According to r2SCAN, the Be2La2GeSi (10-13) surface (P-6m2) has a surface energy of 1.33 J/m2.

According to r2SCAN, the VNb6Ge (210) surface (Pm-3) has a surface energy of 2.39 J/m2.

At the r2SCAN level, the NiZrAs2 (112) surface (I-42d) (no spin) shows a surface energy of 0.03 J/m2.

According to r2SCAN, the SrNaP (011) surface (Pnma) has a surface energy of 0.67 J/m2.

At the r2SCAN+rVV10 level, the BiBaCs (100) surface (Pnma) shows a surface energy of 0.37 J/m2.

At the r2SCAN level, the CuBS2 (210) surface (Pna21) (remark: may be polar) shows a surface energy of 0.48 J/m2.

At the r2SCAN level, the Ti4GaSbO12 (101) surface (P2/m) shows a surface energy of 0.74 J/m2.

According to r2SCAN, the Mg3GePo4 (310) surface (Pm-3m) has a surface energy of 0.30 J/m2.